Task: estimate the rev-vdW-DF2 result for W2LaSi2C [P4/mmm].
Answer: density of states within about 0.4 eV of the Fermi energy 0.449 states/eV per atom

Q: What does WC give for FeCo3B2 [Fmm2]?
A: The density of states within about 0.4 eV of the Fermi energy is 0.957 states/eV per atom, the spin polarisation in the vicinity of the Fermi level is -47.58 % and the largest local spin magnetic moment μ_spin is 2.130 μB.